Calculated properties

| Crystal | Space group | Case | Method | Remark | a_iso(²⁷Al) [MHz] | ²⁷Al dipolar hyperfine coupling b (A_∥ = a_iso + 2b) [MHz] |
|---|---|---|---|---|---|---|
| wurtzite AlN | P63mc | Ga on Al's site next to interstitial H, charge 0, spin 1/2, about Cs symmetry, nucleus: Al with 4 N at 1.88 to 1.90 Å, 3.97 Å from the atom with the most spin, mean of 2 alike | DD-PBE0 on HSE06 geometries | this charge is never the stable one; the isotropic part lacks core polarization | 24.5 | 2.65 |